crystal	case	functional	remark	shift of the centroid of the O K-edge absorption (relative to the same atom without the defect, mean over the 5 sites where it's bonded to 2 In and 1 Zn) [eV]	shift of the centroid of the O K-edge absorption (relative to the same atom without the defect, mean over the 3 sites where it's bonded to 3 In) [eV]	shift of the centroid of the O K-edge absorption (relative to the same atom without the defect, mean over the 4 sites where it's bonded to 1 In and 1 Ga) [eV]	shift of the centroid of the O K-edge absorption (relative to the same atom without the defect, mean over the 3 sites where it's bonded to 1 In, 1 Ga and 1 Zn) [eV]
low-density a-InGaZnO4 (ρ = 5.53 g/cm³)	hydroxyl's O at interstitial H (charge +1)	LAK with a full core hole on r2SCAN geometries	such values missed their lab check; a learned potential made the glass; some sites aren't minima in HSE06; some sites include a lasting rearrangement of the glass	0.94	1.15	0.92	0.97